First-principles data

Task: estimate the r²SCAN+rVV10 shifted to the HSE06 gap result for rhombohedral CsPd2S3 in R-3m, No. 166.
Answer: refractive index at 589 nm (E ⊥ c) 4.53 and index of refraction along c at a wavelength of 589 nm 2.83

Q: What does r²SCAN shifted to the HSE06 gap give for monoclinic V2Ir2GeSi in Pm, No. 6?
A: The refractive index at 589 nm for light polarized along b is 7.82, the RI at 589 nm (vibration direction 34° from a) is 7.88 and the n(589 nm) at 14° from c is 7.94.

Task: estimate the r²SCAN+rVV10 shifted to the HSE06 gap result for tetragonal LiAlPo2 in I-42d, No. 122.
Answer: refractive index at 589 nm (E ⊥ c) 3.00 and index of refraction along c at a wavelength of 589 nm 3.14

Task: estimate the r²SCAN+rVV10 shifted to the HSE06 gap result for monoclinic Pb2CdO2Br2 in C2/m, No. 12.
Answer: n(589 nm) at 55° from c 2.27, refractive index at 589 nm for light polarized along b 2.34 and RI at 589 nm (vibration direction 21° from a) 2.35

Q: What does r²SCAN+rVV10 shifted to the HSE06 gap give for Bi4CdS7 in Cm?
A: The n (λ = 589 nm, E nearly ⊥ ab) is 3.83, the RI at 589 nm (vibration direction 7° from a) is 4.13 and the refractive index at 589 nm for light polarized along b is 4.54.

Task: estimate the r²SCAN+rVV10 shifted to the HSE06 gap result for monoclinic Rb2Y2PuS6 in C2/m, No. 12.
Answer: n (λ = 589 nm, E nearly ⊥ ab) 2.07, RI at 589 nm (vibration direction 32° from a) 2.31 and refractive index n at 33° from [010] (λ = 589 nm) 2.37

Q: What does r²SCAN+rVV10 shifted to the HSE06 gap give for triclinic K2NpPuBr8 in P-1, No. 2?
A: The RI at 589 nm (vibration direction 33° from a) is 1.70, the refractive index n at 40° from [010] (λ = 589 nm) is 1.78 and the n(589 nm) at 23° from c is 1.82.

Q: What does r²SCAN+U shifted to the HSE06 gap give for monoclinic Mn2Ge3O8 in C2/m, No. 12?
A: The refractive index (589 nm, nearly ⊥ bc plane) is 1.89, the refractive index at 589 nm for light polarized along b is 1.91 and the n(589 nm) at 8° from c is 1.91.

Task: estimate the r²SCAN+rVV10 shifted to the HSE06 gap result for orthorhombic BaLaAuSe2S in Cmcm, No. 63.
Answer: n (E ∥ a, λ = 589 nm) 2.95, refractive index at 589 nm for light polarized along b 2.87 and index of refraction along c at a wavelength of 589 nm 2.88

Q: What does r²SCAN shifted to the HSE06 gap give for monoclinic Ca3Ce2HfP6 in C2/m, No. 12?
A: The n (λ = 589 nm, E nearly ⊥ ab) is 3.16, the refractive index at 589 nm for light polarized along b is 4.72 and the RI at 589 nm (vibration direction 5° from a) is 4.75.

Task: estimate the r²SCAN shifted to the HSE06 gap result for trigonal V2O2(CN2) in P-3m1, No. 164.
Answer: refractive index at 589 nm (E ⊥ c) 2.29 and index of refraction along c at a wavelength of 589 nm 2.79

Q: What does r²SCAN+U shifted to the HSE06 gap give for triclinic FeNbF6 in P-1, No. 2?
A: The n (E ∥ a, λ = 589 nm) is 1.60, the index of refraction at 589 nm for light polarized almost perpendicular to the ac-plane is 1.62 and the n(589 nm) at 27° from c is 1.67.